Simulation summary

Calculations on Sn2Ta2O7 (Fd-3m) with RPBE yield a formation energy from the elements of -2.05 eV per atom.
Calculations on IrSe2 (Pnma) with DFT-r2SCAN yield an energy of cohesion of 4.48 eV per atom.
Calculations on SmCsGeSe₄ (P2₁2₁2₁, orthorhombic) with HSEsol yield a formation energy from the elements of -1.34 eV per atom.
In the lab, Rh2S3 (Pbcn) shows a formation enthalpy of -243 kJ/mol (orthorhombic, 298 K). Calculations on bowieite (rhodium(III) sulfide) with DFT-PBEsol yield a formation energy from the elements of -0.60 eV per atom.